compound; space group; case; theory; remark; result
InAl2N2P; P3m1; neutral N vacancy (next to 3 Al and 1 In), 24-atom cell; PBEsol; -; DOS within ~0.4 eV of EF 0.178 states/eV per atom
Hf3NbC4; R-3m; S on the C site (next to 6 Hf), 1 in 16; AM05; -; DOS within ~0.4 eV of EF 0.222 states/eV per atom
HfPt2Se3Te3; P3m1; La on the Hf site, 1 in 4; r2SCAN+rVV10; doubtful: the average over energy may be far from the value at the Fermi level itself, and can even change the other way; DOS within ~0.4 eV of EF 0.206 states/eV per atom
rutile ruthenia; -; -; r2SCAN+rVV10; -; DOS within ~0.4 eV of EF 0.570 states/eV per atom
LuTe2; P4/nmm; neutral Lu self-interstitial, 24-atom cell; r²SCAN; -; DOS within ~0.4 eV of EF 0.301 states/eV per atom
MoSi2-type AlAu2; -; -; PBEsol; -; DOS within ~0.4 eV of EF 0.274 states/eV per atom
B2 SiRu; -; Hf on the Si site, 1 in 16; PBE; -; DOS within ~0.4 eV of EF 0.177 states/eV per atom
Ti3CrN4; P4/mmm; -; PBEsol; -; "DOS within ~0.4 eV of EF 0.438 states/eV per atom; largest atomic spin magnetic moment 2.056 Bohr magnetons"
TiTaAl6; P4/mmm; Sc on the Ti site, under +1% of biaxial strain in the (001) plane, 1 in 4; PBE; -; DOS within ~0.4 eV of EF 0.332 states/eV per atom
α-tin(II) oxide; -; -; r²SCAN; -; DOS within ~0.4 eV of EF 0.033 states/eV per atom
Cu4InAu3Sn4; P4mm; Cd substituting for Au (site 3 of 3), 1 in 6; PBEsol; -; DOS within ~0.4 eV of EF 0.335 states/eV per atom
Nb5C2N3; P-6m2; Ti on the Nb site (next to 3 C and 3 N), 20% Ti; PBEsol; -; "DOS within ~0.4 eV of EF 0.484 states/eV per atom; spin polarisation in the vicinity of the Fermi level 5.93 %; total spin moment ms of the cell 0.352 Bohr magnetons; largest atomic spin magnetic moment 0.180 Bohr magnetons"
MoNiSi; F-43m; Co on the Ni site, 25% Co; revPBE; -; "DOS within ~0.4 eV of EF 1.125 states/eV per atom; spin polarisation in the vicinity of the Fermi level 23.47 %; total spin moment ms of the cell 4.569 Bohr magnetons; largest atomic spin magnetic moment 0.736 Bohr magnetons"
Zr2CoNi3Si4; C222; -; PBEsol; -; "DOS within ~0.4 eV of EF 0.603 states/eV per atom; spin polarisation in the vicinity of the Fermi level 0.14 %; largest atomic spin magnetic moment 0.535 Bohr magnetons"
MgZn2-type HfAl2; -; Zr on the Hf site, 1 in 12; LDA; -; DOS within ~0.4 eV of EF 0.364 states/eV per atom
CrMoAs2I2; -; sheet; revPBE; doubtful: the cells may differ in a second way, such as a distortion that only some of them made, so their differences needn't come from the stated change; "DOS within ~0.4 eV of EF 0.437 states/eV per atom; spin polarisation in the vicinity of the Fermi level 2.46 %; largest atomic spin magnetic moment 2.525 Bohr magnetons"
ZrTiSi4; Amm2; neutral Si vacancy (site 1 of 4), 30-atom cell; PBEsol; -; DOS within ~0.4 eV of EF 0.294 states/eV per atom
delta3-molybdenum mononitride; -; C on the N site (site 2 of 2), 1 in 16; PBEsol; -; DOS within ~0.4 eV of EF 0.429 states/eV per atom
NbPtSSe3; P3m1; -; GFN1-xTB (tight binding); -; DOS within ~0.4 eV of EF 1.000 states/eV per atom
Zr3TiTe4P2; -; 2D sheet; PBEsol; -; "DOS within ~0.4 eV of EF 0.416 states/eV per atom; E_mix (reference: Ti2Te2P and Zr2Te2P sheets of the same type) 12.03 meV atom⁻¹"
Na2Li4InSb; R-3m; neutral In vacancy, 32-atom cell; AM05; -; DOS within ~0.4 eV of EF 0.283 states/eV per atom
HfTaN2; P-6m2; -; PBE; -; DOS within ~0.4 eV of EF 0.327 states/eV per atom
GaAlPSb; R3m; O on the P site, 1 in 7; LDA; -; DOS within ~0.4 eV of EF 0.136 states/eV per atom
Mo3ReTe8; Pmm2; Sb on the Te site (site 4 of 4), 3.12% Sb; r2SCAN+rVV10; -; DOS within ~0.4 eV of EF 0.258 states/eV per atom
TiSiTaC3; Imm2; neutral Ta vacancy, 30-atom cell; PBE; -; DOS within ~0.4 eV of EF 0.159 states/eV per atom
Ta2PdS6; C2/m; neutral S vacancy (site 1 of 3), 27-atom cell; PBE+D3(BJ); -; DOS within ~0.4 eV of EF 0.247 states/eV per atom
Nb2CN; Pm; B on the C site (site 1 of 4), 12.5% B; optB88-vdW; -; DOS within ~0.4 eV of EF 0.360 states/eV per atom
MnSb2Se4; P-1; -; r2SCAN+rVV10; not the ground state; "DOS within ~0.4 eV of EF 0.026 states/eV per atom; largest atomic spin magnetic moment 4.394 Bohr magnetons"
3R-CaSi2; R-3m; Sb substituting for Si, under -1.2% of biaxial strain in the (0001) plane, 12.5% Sb; LDA (VWN); -; DOS within ~0.4 eV of EF 0.329 states/eV per atom
Ti3SeS2; P-6m2; Hf on the Ti site (next to 3 S and 3 Se), 1 in 12; GFN1-xTB (tight binding); -; DOS within ~0.4 eV of EF 2.611 states/eV per atom
Ca4InBi; P4mm; Na substituting for Ca (next to 1 Bi, 8 Ca and 4 In), 1 in 16; PBE; -; DOS within ~0.4 eV of EF 0.625 states/eV per atom
pyrite-type palladium diselenide; -; Au on the Pd site, 1 in 8; PBEsol; -; DOS within ~0.4 eV of EF 0.560 states/eV per atom